DFT results

With hybrid DFT (HSE06), we obtain for F substituting for O (site 3 of 6) in ZnIn2VO6 [P1] (1 in 18) (remark: doubtful: the cells may differ in a second way, such as a distortion that only some of them made, so their differences needn't come from the stated change) a unit-cell edge length a of 5.408 Å, a lattice parameter b of 5.222 Å, a c lattice constant of 5.785 Å and an average nearest-neighbor distance at the 4-coordinate dopant site of 2.318 Å.
With DFT (r2SCAN), we obtain for Au3Ag7 [C2/m, monoclinic] a unit-cell edge length a of 14.76 Å, a lattice parameter b of 4.093 Å, a c lattice constant of 5.856 Å, a density ρ of 12.89 g/cm^3, an average distance from each atom to its closest neighbor of 2.891 Å and a cell angle beta (conventional cell) of 101.4 degrees.
Calculations on Mg2Au3Bi [P4/mmm, tetragonal] with DFT (r2SCAN) yield a unit-cell edge length a of 3.333 Å, a c lattice constant of 10.67 Å, a density ρ of 11.89 g/cm^3, an average distance from each atom to its closest neighbor of 2.873 Å and a closest atom–atom distance of 2.783 Å.
Calculations on Hf substituting for U in USi3 [Pm-3m] (25% Hf) with DFT (r2SCAN) yield a unit-cell edge length a of 3.986 Å, an average nearest-neighbor distance at the 12-coordinate dopant site of 2.790 Å and a ΔV_atom/V_atom of -1.532 %.
With DFT (r2SCAN), we obtain for silver substituting for titanium (Ag_Ti) in ZrTiCu [P4/nmm, tetragonal] (1 in every 8 substituted) a unit-cell edge length a of 3.106 Å, a c lattice constant of 10.69 Å, an average nearest-neighbor distance at the 8-coordinate dopant site of 2.750 Å and a ΔV_atom/V_atom of 0.273 %.
In experiments on LaCo4B (P6/mmm), a = 5.172 Å (CeCo4B type, 298 K). Calculations on LaCo4B [P6/mmm, hexagonal] with DFT (PBEsol) yield a unit-cell edge length a of 5.059 Å and a c lattice constant of 6.731 Å.
With DFT (r2SCAN), we obtain for yttrium substituting for titanium (Y_Ti) in L12 TiIr3 (1 in every 8 substituted) a unit-cell edge length a of 3.881 Å, an average nearest-neighbor distance at the 12-coordinate dopant site of 2.824 Å and a ΔV_atom/V_atom of 1.799 %.
Calculations on platinum substituting for gold (Pt_Au) in LaAuZn2Ge [I4mm, tetragonal] (1 in every 5 substituted) with DFT (r2SCAN) yield a unit-cell edge length a of 4.248 Å, a c lattice constant of 11.12 Å, an average nearest-neighbor distance at the 5-coordinate dopant site of 2.548 Å and a ΔV_atom/V_atom of -0.557 %.
Calculations on N substituting for O (3-fold site) in M-type GdTaO4 [C2/c] (1 in 16) with DFT (PBEsol) yield a unit-cell edge length a of 7.043 Å, a lattice parameter b of 11.04 Å, a c lattice constant of 5.077 Å, a mean distance between the dopant and the closest atom of 1.929 Å and a ΔV_atom/V_atom of 0.725 %.
Calculations on Na substituting for K in KNbO3 [P4mm] (1 in 8) with DFT (PBEsol) yield a unit-cell edge length a of 3.963 Å, a c lattice constant of 4.062 Å, an average nearest-neighbor distance at the 12-coordinate dopant site of 2.821 Å and a ΔV_atom/V_atom of -0.438 %.
Calculations on Cr2MoVN4 [P-6m2, hexagonal] with DFT (r2SCAN) yield a unit-cell edge length a of 2.764 Å, a c lattice constant of 10.50 Å, a density ρ of 7.333 g/cm^3, an average distance from each atom to its closest neighbor of 2.054 Å and a closest atom–atom distance of 2.035 Å.
With DFT (r2SCAN), we obtain for Cu2ZnSiSe2Te2 [C2, monoclinic] a unit-cell edge length a of 12.77 Å, a lattice parameter b of 5.764 Å and a c lattice constant of 5.739 Å.